Calculated properties

1. C$_{4}$Ge$_{3}$Si (space group P$\bar{4}$3m): PBEsol hole effective mass (harmonic mean over directions) 0.465 m_e
2. La2Zr2O7 (space group Fd-3m), +1% uniaxial strain along [111]: PBEsol (remark: doubtful) hole effective mass (harmonic mean over directions) 0.803 m_e
3. LaMg$_{2}$O$_{6}$Ta (space group R$\bar{3}$), -1% biaxial strain in the (0001) plane: PBEsol (remark: doubtful) hole effective mass (harmonic mean over directions) 1.696 m_e
4. F$_{8}$PdPt (space group C2), -1% uniaxial strain along [100]: PBEsol (remark: doubtful) hole effective mass (harmonic mean over directions) 3.434 m_e
5. S$_{6}$SeZn$_{7}$ (space group Imm2): PBEsol hole effective mass (harmonic mean over directions) 0.397 m_e
6. monoclinic O$_{2}$Zr (space group P2$_{1}$/c): PBEsol (remark: doubtful) hole effective mass (harmonic mean over directions) 2.677 m_e
7. CdMgO$_{4}$Zn$_{2}$ (space group I4/mmm): LDA hole effective mass (harmonic mean over directions) 0.650 m_e, ΔE relative to the P4/mmm configuration -1.285 meV/atom
8. Al$_{3}$In$_{5}$N$_{8}$ (space group P3m1), on the lattice of Ga5Al3N8: r2SCAN hole effective mass (harmonic mean over directions) 0.709 m_e
9. CLi (space group Immm), +3% biaxial strain in the (010) plane, other dimensions held: PBEsol+D3(BJ) hole effective mass (harmonic mean over directions) 1.596 m_e, E$_{strain}$ 6.319 meV/atom, ⟨σ$_{∥}$⟩ (tension positive) 2.811 GPa
10. Na2GeO3 (space group Cmc21), +0.75% biaxial strain in the (001) plane: PBEsol hole effective mass (harmonic mean over directions) 3.294 m_e, E$_{strain}$ 0.540 meV/atom, ⟨σ$_{∥}$⟩ (tension positive) 0.878 GPa
11. CaMg$_{2}$Sb$_{2}$ (space group P$\bar{3}$m1), +2.4% uniaxial strain along [1-100]: PBEsol hole effective mass (harmonic mean over directions) 0.201 m_e, E$_{strain}$ 3.349 meV/atom, applied uniaxial stress (σ > 0 for tension) 1.610 GPa
12. AgNa$_{7}$O$_{4}$ (space group R$\bar{3}$m): PBEsol (remark: doubtful) hole effective mass (harmonic mean over directions) 4.180 m_e
13. CdS$_{2}$Se$_{2}$Zn$_{3}$ (space group Cmm2), +0.8% biaxial strain in the (100) plane: PBE hole effective mass (harmonic mean over directions) 0.277 m_e, E$_{strain}$ 0.907 meV/atom, ⟨σ$_{∥}$⟩ (tension positive) 0.868 GPa
14. Al$_{2}$O$_{6}$SrTi (space group R32), at 3 GPa: GLLB-SC hole effective mass (harmonic mean over directions) 1.425 m_e
15. ZnIn2GeO6 (space group I4/m): r2SCAN+rVV10 hole effective mass (harmonic mean over directions) 0.956 m_e
16. spinel CdCr$_{2}$S$_{4}$, +1.5% biaxial strain in the (001) plane: PBE (remark: doubtful) hole effective mass (harmonic mean over directions) 1.787 m_e
17. GePbSSe (space group Pmn2$_{1}$), +4.5% shear strain between [001] and [100]: PBE hole effective mass (harmonic mean over directions) 0.493 m_e
18. Pb$_{4}$SSe$_{2}$Te (space group Cm), +0.75% biaxial strain in the (100) plane: PBEsol (remark: doubtful: the gap is so narrow that the bands may be inverted) hole effective mass (harmonic mean over directions) 0.110 m_e
19. MnO$_{3}$Zr (space group R3c), -1% biaxial strain in the (0001) plane: r2SCAN (remark: doubtful) hole effective mass (harmonic mean over directions) 5.889 m_e
20. La3ScO6 (space group P3m1): PBEsol (remark: doubtful) hole effective mass (harmonic mean over directions) 4.195 m_e
21. SiO2 (space group C2/c): GLLB-SC (remark: doubtful) hole effective mass (harmonic mean over directions) 3.099 m_e
22. InGaS2, sheet, +0.5% uniaxial strain along a shortest lattice vector: PBEsol (remark: doubtful) hole effective mass (harmonic mean over directions) 3.483 m_e
23. Al$_{7}$As$_{5}$P$_{2}$ (space group R3m), +0.5% biaxial strain in the (0001) plane: PBE hole effective mass (harmonic mean over directions) 0.266 m_e
24. BiSbSnTe$_{4}$, 2D sheet: PW91 hole effective mass (harmonic mean over directions) 0.673 m_e